a-In–Ga–Zn–O with cation ratio In:Ga:Zn = 2:1:3, In atom (bonded to 5 O and 1 H; to 6 O without the defect; 1.82 Å from the defect) at interstitial H (charge -1; as H on metal; nearest metals Zn at 1.7 Å, In at 1.8 Å, Zn at 2.7 Å, Zn at 2.8 Å and Zn at 3.0 Å) by r2SCAN (remark: such values missed their lab check, which had only other elements; a learned potential made the glass; usually not the lowest form at this charge; includes a lasting rearrangement of the glass; the sign means little, as η is near 1) -> indium-115 quadrupolar coupling C_Q -215 MHz, electric field gradient asymmetry parameter 0.90
non-crystalline In-Zn oxide of metal composition In:Zn = 5:1, In atom (bonded to 5 O; 2.69 Å from the defect) at interstitial H (charge +1; as a hydroxyl; nearest metals Zn at 2.3 Å, Zn at 2.3 Å, In at 2.5 Å, In at 2.6 Å and In at 2.7 Å) by r2SCAN (remark: such values missed their lab check, which had only other elements; a learned potential made the glass) -> indium-115 quadrupolar coupling C_Q -161 MHz, electric field gradient asymmetry parameter 0.77
a-In–Ga–Zn–O with cation ratio In:Ga:Zn = 5:1:3, In atom (bonded to 6 O at 2.16 to 2.23 Å), defect-free, melt-quenched sample 5 by LAK on r²SCAN geometries (remark: such values missed their lab check, which had only other elements; a learned potential made the glass) -> indium-115 quadrupolar coupling C_Q 111 MHz
non-crystalline In-Zn oxide of metal composition In:Zn = 1:2, In atom (bonded to 6 O; 3.89 Å from the defect) at interstitial H (charge -1; as H on metal; nearest metals Zn at 1.6 Å, Zn at 1.7 Å, Zn at 3.2 Å, Zn at 3.2 Å and Zn at 3.2 Å) by r2SCAN (remark: such values missed their lab check, which had only other elements; a learned potential made the glass; usually not the lowest form at this charge) -> indium-115 quadrupolar coupling C_Q 171 MHz, electric field gradient asymmetry parameter 0.77
a-In–Ga–Zn–O with cation ratio In:Ga:Zn = 2:1:2, In atom (bonded to 5 O; to 6 O without the defect; 2.61 Å from the defect) at an O vacancy (charge +2; the missing O was bonded to 3 In and 1 Zn; nearest metals Zn at 2.0 Å, In at 2.2 Å, In at 2.6 Å, Zn at 2.8 Å and In at 3.2 Å) by LAK on r²SCAN geometries (remark: such values missed their lab check, which had only other elements; a learned potential made the glass) -> indium-115 quadrupolar coupling C_Q -249 MHz
a-In–Ga–Zn–O with cation ratio In:Ga:Zn = 1:2:1, In atom (bonded to 5 O; 2.63 Å from the defect) at interstitial H (charge -1; as a hydroxyl; nearest metals In at 2.6 Å, In at 2.6 Å, Ga at 2.7 Å, Ga at 2.8 Å and Ga at 3.0 Å) by r2SCAN (remark: such values missed their lab check, which had only other elements; a learned potential made the glass; metals trap two of the electrons, and in HSE06 such forms are almost never as stable as charge +1; includes a lasting rearrangement of the glass) -> indium-115 quadrupolar coupling C_Q 367 MHz, electric field gradient asymmetry parameter 0.49
a-In–Ga–Zn–O with cation ratio In:Ga:Zn = 1:1:2, In atom (bonded to 5 O; 3.85 Å from the defect) at an O vacancy (charge 0; the missing O was bonded to 1 In and 2 Zn; nearest metals Zn at 1.6 Å, Zn at 1.6 Å, In at 2.1 Å, Zn at 2.8 Å and In at 3.0 Å) by HSE06 on r²SCAN geometries (remark: such values missed their lab check, which had only other elements; a learned potential made the glass; the sign means little, as η is near 1) -> indium-115 quadrupolar coupling C_Q -173 MHz
non-crystalline In-Zn oxide of metal composition In:Zn = 1:1, In atom (bonded to 6 O; 3.82 Å from the defect) at an O vacancy holding two H (charge +2; as one H on metal and a hydroxyl; the missing O was bonded to 2 In and 2 Zn; nearest metals Zn at 1.9 Å, In at 2.1 Å, Zn at 2.6 Å, In at 3.0 Å and In at 3.6 Å) by HSE06 on r²SCAN geometries (remark: such values missed their lab check, which had only other elements; a learned potential made the glass; the sign means little, as η is near 1) -> indium-115 quadrupolar coupling C_Q 153 MHz
amorphous In-Ga-Zn oxide (In:Ga:Zn = 4:1:1), In atom (bonded to 6 O at 2.06 to 2.36 Å), defect-free, quenched sample 6 by LAK on r²SCAN geometries (remark: such values missed their lab check, which had only other elements; a learned potential made the glass) -> indium-115 quadrupolar coupling C_Q 93 MHz
non-crystalline In-Zn oxide of metal composition In:Zn = 2:1, In atom (bonded to 6 O; to 5 O without the defect; 3.44 Å from the defect) at an O vacancy holding two H (charge 0; as two H on metals; the missing O was bonded to 1 In and 2 Zn; nearest metals Zn at 2.0 Å, In at 2.1 Å, Zn at 2.3 Å, In at 3.4 Å and In at 3.4 Å) by LAK on r²SCAN geometries (remark: such values missed their lab check, which had only other elements; a learned potential made the glass) -> indium-115 quadrupolar coupling C_Q -258 MHz
amorphous In-Ga-Zn oxide (In:Ga:Zn = 10:1:1), In atom (bonded to 5 O and 1 H; to 5 O without the defect; 2.07 Å from the defect) at an O vacancy with one H 2.5 Å away (charge -1; as H on metal; the missing O was bonded to 2 In and 1 Ga; the metals nearest to the vacant site are In at 1.4 Å, Ga at 1.6 Å, In at 2.2 Å, In at 3.2 Å and In at 3.5 Å) by HSE06 on r²SCAN geometries (remark: such values missed their lab check, which had only other elements; a learned potential made the glass; metals trap two of the electrons, and in HSE06 such forms are almost never as stable as charge +1) -> indium-115 quadrupolar coupling C_Q -213 MHz
non-crystalline In-Ga oxide of metal composition In:Ga = 3:1, In atom (bonded to 7 O; 3.25 Å from the defect) at interstitial H (charge +1; as a hydroxyl; nearest metals In at 2.6 Å, Ga at 2.6 Å, Ga at 2.7 Å, In at 2.9 Å and In at 2.9 Å) by LAK on r²SCAN geometries (remark: such values missed their lab check, which had only other elements; a learned potential made the glass; the sign means little, as η is near 1) -> indium-115 quadrupolar coupling C_Q 72 MHz
non-crystalline In-Ga oxide of metal composition In:Ga = 1:2, In atom (bonded to 7 O at 2.08 to 2.62 Å), defect-free, melt-quenched sample 7 by r²SCAN with semicore states (remark: such values missed their lab check, which had only other elements; a learned potential made the glass) -> indium-115 quadrupolar coupling C_Q -262 MHz
a-In–Ga–Zn–O with cation ratio In:Ga:Zn = 3:2:1, In atom (bonded to 5 O; 3.09 Å from the defect) at an O vacancy (charge +2; the missing O was bonded to 1 In, 1 Ga and 1 Zn; nearest metals Ga at 2.2 Å, In at 2.5 Å, Zn at 2.6 Å, In at 3.1 Å and Ga at 3.5 Å) by r2SCAN (remark: such values missed their lab check, which had only other elements; a learned potential made the glass) -> indium-115 quadrupolar coupling C_Q -309 MHz, electric field gradient asymmetry parameter 0.39
non-crystalline In-Ga oxide of metal composition In:Ga = 2:1, In atom (bonded to 5 O; 3.48 Å from the defect) at interstitial H (charge -1; as H on metal; nearest metals Ga at 1.6 Å, In at 2.1 Å, Ga at 3.0 Å, Ga at 3.1 Å and Ga at 3.4 Å) by LAK on r²SCAN geometries (remark: such values missed their lab check, which had only other elements; a learned potential made the glass; usually not the lowest form at this charge; the sign means little, as η is near 1) -> indium-115 quadrupolar coupling C_Q 196 MHz
a-In–Ga–Zn–O with cation ratio In:Ga:Zn = 2:3:1, In atom (bonded to 6 O at 2.03 to 2.26 Å), defect-free, melt-quenched sample 5 by r²SCAN with semicore states (remark: such values missed their lab check, which had only other elements; a learned potential made the glass) -> indium-115 quadrupolar coupling C_Q -228 MHz